Simulation summary

1. free-standing (101) slab of polar orthorhombic (Pca21) HfO2 with 8 cation layers, polar c axis, coverage of 3 HF per 36 Å² on each face: LDA on r2SCAN+rVV10 geometries (remark: not checked against measurements; it may have no barrier to the lower form; sensitive to the arrangement of H; only metastable) ΔE_vac (P+ surface minus P− surface) -2.25 eV
2. a free-standing (0001) film of 6 cation layers cut from wurtzite (P63mc) GaN, 2×2 cell, with 2 × (Cl⁻ added on the positive face and H⁺ added on the negative face) per 35 Å² cell: LDA on r2SCAN+rVV10 geometries (remark: not checked against measurements; unsure, as the film's gap is nearly or fully closed in r2SCAN+rVV10; sensitive to the arrangement of H) ΔE_vac (P+ surface minus P− surface) -1.01 eV
3. free-standing (011) slab of polar orthorhombic (Pca21) Hf0.5Zr0.5O2 with 8 cation layers, polar c axis, alternating Hf and Zr planes, under -1.5% biaxial strain, clean surfaces: r2SCAN+rVV10 (remark: not checked against measurements; it may have no barrier to the lower form; only metastable) ΔE_vac (P+ surface minus P− surface) -2.03 eV
4. substrate-free film of 6 cation layers cut parallel to (0001) from a wurtzite-type AlN crystal (P63mc), 2×2 cell, with 1 × (F⁻ added on the positive face and H⁺ added on the negative face) per 33 Å² cell, faces named by its polarization as cut: LDA on r2SCAN+rVV10 geometries (remark: not checked against measurements; the film left that phase as it relaxed, and what it became depends on the search; sensitive to the arrangement of H) ΔE_vac (P+ surface minus P− surface) 3.70 eV
5. free-standing (101) slab of polar orthorhombic (Pca21) ZrO2 with 8 cation layers, polar along c, each face carrying 1 NH in place of 1 O per 37 Å²: r2SCAN on r2SCAN+rVV10 geometries (remark: not checked against measurements; it may have no barrier to the lower form; sensitive to the arrangement of H; only metastable) ΔE_vac (P+ surface minus P− surface) -1.61 eV